Compound  Symmetry  Case  Method  Remark  Net moment [μB per atom]
Mo4CoGaSe5S3  Cm  -  DFT (PBEsol)  -  0.14
Ta2VFe  P4/mmm  -  MGGAC  doubtful  0.02
Fe2Co2PtNi(10-10) surface  P-3m1  14.0 Å thick film  DFT-LDA  -  1.68
CoIn  P6/mmm  (10-11) surface, 10.4 Å film  HISS  -  0.87
NaFeO6I(11-20) surface  P312  5.0 Å thick film  vdW-DF2  -  0.22
Fe2P2O7  C2/m  -  mBEEF  -  0.73
CoCu5Al  R3m  -  DFT (PBEsol)  -  0.22
CoNi2Al2  -  thin film exposing the (10-11) face, approximately 9 Å thick, indexed in the ordered unit cell, with Si on the outermost Al sites  r2SCAN meta-GGA  -  0.24